PBEsol predicts that Al-doped tetragonal (P42/nmc) Hf0.5Zr0.5O2 with Al on 12.5% of cation sites and compensating vacancies on 3.12% of O sites (ε_xx = ε_yy = +2% referred to the polar phase's (001) plane, this phase's own lowest-energy orientation, one SQS realization, Hf14Zr14Al4O62) (remark: the same calculation in r2SCAN+rVV10 missed its lab check; the tetragonal cell is distorted, and is tetragonal only on average) has a ΔE relative to the m-phase film of 51.3 meV per formula unit.